First-principles data

MgZrRhIn (F-43m), neutral Mg-on-Zr antisite, 32-atom cell by HSE06 => computed energy separation between the highest filled and lowest empty states 0.000 eV, largest single-site spin moment (m_max) 0.121 μB
Pd3Sn4 (C2/m) by r2SCAN => b-axis lattice constant 4.278 angstrom, lattice constant c 9.683 angstrom, density 8.886 g/cc, avg. NN distance rNN 2.719 angstrom, mean bond length at the Sn site for 6-fold coordination 2.830 angstrom
MnPd5Ni6 (Pmm2) by r2SCAN => magnetic moment 0.83 μB/atom
Y6In2C (Fm-3m), Si_C center, 1 in 4 by LDA => near-Fermi-level density of states (DOS, window half-width ≈ 0.4 eV) 0.711 states/eV per atom
Zr3Co2RhCu3Si6 (F222) by PBEsol => ΔEf -0.72 eV atom⁻¹
PtNi4Cu4 (I4/mmm) by PBEsol => lowest optical phonon frequency at Γ (imaginary shown as negative) 129.8 cm-1
Rh3Pt4 (Fmmm) by r2SCAN => cell volume per atom 14.6 Å³/atom
Ca2GaBi4 (I4/mmm) by HISS (remark: doubtful) => near-Fermi-level density of states (DOS, window half-width ≈ 0.4 eV) 0.346 states/eV per atom
Zn6SeTe5 (Pmm2), Cd_Zn center (site 1 of 4), 1 in 12 by r2SCAN => substitutional energy 0.10 eV
PdAgZn2 (Fm-3m), (110) surface, 10.8 Å film by LDA (remark: doubtful: it includes the strain energy of another functional's geometry) => surface energy γ 1.34 J/m2
In3Ga2PAs4 (Cm) by HSE06 => computed electronic band gap 0.79 eV
tetra-auricupride (AuCu), Ga_Cu center, 1 in 16 by HISS (remark: doubtful: it relaxed to a cell whose proportions differ from the given one's by over 8%) => near-Fermi-level density of states (DOS, window half-width ≈ 0.4 eV) 0.224 states/eV per atom